Computed values

Q: What does r²SCAN give for ErPt$_{2}$B$_{2}$C [#139]?
A: The cell volume per atom is 12.7 Å³/atom.

Task: estimate the HSE06 result for NaCu$_{3}$TiSe$_{4}$ [#215].
Answer: heat of formation -0.85 eV/atom

Q: What does r2SCAN+rVV10 give for CsZrBrCl$_{6}$ [#2]?
A: The heat of formation is -1.77 eV/atom.

Q: What does a learned potential, on a structure that the potential relaxed and DFT didn't give for Nb3As2Se4S [I-42m]?
A: The MLIP-relaxed volume (no DFT relaxation) is 18.31 Å³/atom, the MLIP formation energy (MLIP-relaxed structure, no DFT relaxation) is -0.826 eV/atom and the ΔE$_{MLIP}$ vs. competing phases (MLIP-relaxed, not DFT-relaxed) is 43 meV/atom.

Q: What does GGA-PBEsol give for Sr$_{2}$ZnGaS [#160]?
A: The e-ph-limited resistivity at 300 K, minimised over current direction is 25.29 μΩ-cm, the resistivity anisotropy ρ$_{max}$/ρ$_{min}$ is 104.93, the phonon-limited electrical resistivity at 77 K from the Ziman formula is 7.44 μΩ-cm, the temperature coefficient of resistivity (TCR) due to electron-phonon scattering at 300 K is 0.35 % per K, the τ$_{Drude}$(300 K) is 8.9 fs and the DFT-PBEsol intraband plasma frequency is 3.82 eV.

Task: estimate the r²SCAN result for PbPtO3 [Cmcm].
Answer: cell volume per atom 13.1 Å³/atom

Task: estimate the r²SCAN result for BaLaGaO$_{4}$ [#107].
Answer: ion-clamped dielectric constant 4.46, lowest optical phonon frequency at Γ 85 1/cm, highest Γ-point phonon frequency including LO–TO splitting 622 1/cm and average polar-mode frequency ⟨ω⟩ 119 1/cm

Q: What does r²SCAN give for ordered W$_{0.5}$Mo$_{0.5}$N$_{2}$ [#187]?
A: The crystallographic density D$_{x}$ is 9.77 g/cm3 and the energy relative to competing phases is 73 meV/atom.

Task: estimate the phonons alone in r2SCAN, at 300 K result for NbTc [Pm-3m].
Answer: electron mean free path λ at 300 K (r2SCAN) 36.0 nm

Task: estimate the r²SCAN result for Ti$_{2}$ReIr [#225].
Answer: phonon-limited resistivity at 300 K along the most conductive direction (r2SCAN) 7.10 μΩ-cm, r2SCAN electrical resistivity anisotropy ratio (max/min) 1, phonon-limited resistivity at 77 K from the Ziman formula (r2SCAN) 0.71 μΩ-cm, r2SCAN relative temperature coefficient of the electron-phonon resistivity, d(ln ρ)/dT, at 300 K 0.40 % per K, Drude relaxation time at 300 K (r2SCAN) 58.5 fs and unscreened plasma frequency ω$_{p}$ from the r²SCAN functional 3.43 eV

Q: What does r²SCAN give for PrHF2 [I4/mmm]?
A: The crystallographic density D$_{x}$ is 6.40 g/cm3.

Task: estimate the r2SCAN+rVV10 result for KAuTe [#51].
Answer: static ε$_{r}$ 11.6

Q: What does r²SCAN give for HfPd$_{5}$ [#189]?
A: The cell volume per atom is 15.6 Å³/atom.

Q: What does HSE06, changed by as much as spin-orbit coupling changes PBE's give for AuGaO$_{3}$ [#51] (gap: HSE06, wavelength: 589, thickness: 500)?
A: The calculated band gap with SOC is 2.73 eV.

Q: What does r²SCAN give for BaPdGe [P213]?
A: The heat of formation is -0.82 eV/atom.

Task: estimate the GGA-PBEsol result for PtCu2Bi [F-43m].
Answer: calculated bandgap energy 0.00 eV